At the HSE06 hybrid DFT level, Co₃Ru₇Mo₂ in Pm (sheared by +6.75% between the [100] and [010] axes) shows a density of states within about 0.4 eV of the Fermi level of 0.568 states/eV per atom, a spin polarisation near the Fermi level of -4.64 % and a largest spin moment on one atom of 2.070 μB.
According to r2SCAN meta-GGA, In₃Rh in Pnma has a formation energy of -0.36 eV/atom.
According to DFT-LDA, YSc2Al3N6 in Cm has a computed band gap of 0.71 eV.
At the r2SCAN+SOC level, PtRu₃ in Imm2 shows a density of states within about 0.2 eV of the Fermi level of 1.043 states/eV per atom and a mean Fermi velocity of 3.866 10⁵ m/s.
According to AM05, PdKF₃ in Pm3̄m has a density of states within about 0.2 eV of the Fermi level of 0.264 states/eV per atom.
According to r2SCAN meta-GGA, PtB in I4/mmm (+5.4% shear strain between [110] and [001]) has a mean distance to the nearest neighbour of 1.932 Å, a shortest distance from B to its first shell of neighbours of 1.708 Å and a longest distance from B to its first shell of neighbours of 1.708 Å.
At the MACE-MPA-0 (machine-learned potential) level, InRbAs in C2/m (remark: without LO-TO splitting) shows a highest zone-center phonon frequency of 160 cm-1.
According to r2SCAN+D3(BJ), TaI₃Br in C2/m has a shear modulus (Hill average) of 9.21 GPa, a Young's modulus (Hill average) of 23.17 GPa and a Poisson's ratio (Hill average) of 0.258.